Computed values

PBEsol run on hcp Hf, at p = 3 GPa finished: resistivity–mean free path product in the basal plane = 15.01 10⁻¹⁶ Ω m², c-axis resistivity–mean free path product = 10.99 10⁻¹⁶ Ω m²
RPBE run on trigonal SiSe2 in P3_121, under biaxial strain of -0.5% in the (0001) plane finished: strain energy per atom = 0.032 meV per atom, average of the two in-plane principal stresses (tension taken as positive) = -0.221 GPa
LDA run on trigonal WMoSe2Te2 in P3m1, under biaxial strain of +1.5% in the (0001) plane finished: me* = 0.50 m0
LDA run on tetragonal ZrMoO5 in I4mm, at p = 12 GPa (remark: doubtful) finished: me* = 0.38 m0